Calculated properties

crystal	case	method	remark	ΔEB(O 1s) referenced to the average line position inside the a-SiO₂ layer [eV]
SiO2 on Si(001) (model 3)	O atom (bonded to 2 Si at 1.61 to 1.62 Å with an angle of 136°; 5.3 Å into the amorphous SiO2 from the interface) in a stack	r2SCAN ΔSCF on HSE06 geometries	atoms' shifts narrowly missed their lab check; one small model of the interface	-0.05